formula & functional & density [g/cm³] & energy above competing phases [meV/atom] & cohesive energy [eV/atom] & experimental value \\
\hline
thortveitite-type Y$_2$Si$_2$O$_7$ & r2SCAN & 4.01 & -23 & 6.91 & density 4.02 g/cm³ (β, theoretical (X-ray) density) \\